Computed values

* melt-quenched amorphous SbTeSeS (atomic ratio Sb:Te:Se:S = 14:13:64:9): r2SCAN+rVV10 mean coordination number 2.175, energy of formation 0.004 eV per atom
* melt-quenched amorphous SbTeSe (atomic ratio Sb:Te:Se = 21:19:60): r2SCAN+rVV10 mean coordination number 2.325